Computed values

Compound & System & Functional & Remark & Result \\
\hline
hydroxylated α-cristobalite SiO2(101) (single silanols, 4.9 OH/nm²) & band of the Si-O stretch of OH bonded to Si (the higher in wavenumber of 2 such; one mode per cell) at the reacting site after the step O-SiH3* + H2O → O-SiH2(OH)* + H2 (earlier: SiH3(NiPr2) binds at O-H and loses NiPr2 as HNiPr2), 1.6 nm² cell & DFT (PBEsol) & the product may have lower forms & average length of the stretching bonds 1.625 Å \\
Si(001)-(2×1) surface terminated with hydrogen except at the reaction site & band of the Ge-C stretch of CH3 bonded to Ge (one mode per cell) at the reacting site after the step SiH3CH3(g) → SiH3* + CH3* (at the two atoms of one dimer (bare Ge and bare Ge)), 2.4 nm² cell & rev-vdW-DF2 & the product may have lower forms & average length of the stretching bonds 1.983 Å \\
β-Si3N4(0001) with surface densities of 6.0 nm⁻² for NH2 and 6.0 nm⁻² for NH & band of the symmetric N-H stretch of NH2 bonded to Si (one mode per cell) at the reacting site before the step N-H* + N-Hf(NH2)3* → (N)2Hf(NH2)2* + NH3 (earlier: HfCl4 binds at N-H and loses Cl as HCl, then NH3 replaces the grafted group's Cl with NH2, releasing HCl (three times)), 1.5 nm² cell & DFT (PBEsol) & - & average length of the stretching bonds 1.025 Å \\
InGaZnO4 (amorphous, surface OH: 6.9 nm⁻²) & band of the In-O stretch of O bonded to Ga, In and Sn (mixed with the Sn-O stretch of O bonded to Ga, In and Sn; one mode per cell) at the reacting site before the step O-SnMe3* + H2O → O-SnMe2(OH)* + CH4 (earlier: SnMe4 binds at O-H and loses Me as CH4), 1.2 nm² cell & rev-vdW-DF2 & one small patch, and a learned potential made the glass & average length of the stretching bonds 2.167 Å \\
bare molybdenum (110) substrate & band of the C-C stretch of CH2 bonded to C and Ru (mixed with the C-C stretch of CH3 bonded to C; one mode per cell) at the reacting site after the step Ru(dmbd)(CO)3 → Ru(dmbd)(CO)2* + CO* (dmbd = 2,3-dimethylbutadiene), 1.1 nm² cell & rev-vdW-DF2 & the product may have lower forms & average length of the stretching bonds 1.435 Å \\
(-111) facet of monoclinic HfO2 hydroxylated to 2.3 terminal and 2.3 bridging OH sites per nm² & band of the Hf-O stretch of OH bonded to Hf and Zn (one mode per cell) at the reacting site after the step O-H* + ZnEt2 → O-ZnEt* + C2H6, 1.3 nm² cell & rev-vdW-DF2 & the product may have lower forms & average length of the stretching bonds 2.097 Å \\
hydroxylated alpha-Al2O3 (0001) carrying 15.3 × 10¹⁴ bridging OH/cm² & band of the symmetric Mo-F stretch of F bonded to Mo (mixed with the Al-O stretch of OH bonded to two Al; bend of OH bonded to two Al; one mode per cell) at the reacting site before the step O-H* + O-MoF5* → (O)2MoF4* + HF (earlier: MoF6 binds at O-H and loses F as HF), 1.4 nm² cell & rev-vdW-DF2 & - & average length of the stretching bonds 1.871 Å \\
bare Ru(0001) & band of the symmetric Ru-Al stretch of Al bonded to three Ru (one mode per cell) at the reacting site after the step AlMe2* → AlMe* + Me* (earlier: AlMe3 monomer dissociates at its bond to Me), 1.0 nm² cell & r²SCAN+rVV10 & one Me had left the Al atom beforehand, which the equation doesn't show; the product may have lower forms & average length of the stretching bonds 2.466 Å; Cartesian spring constant between the bonded atoms along the internuclear axis 4.8 eV/Å² \\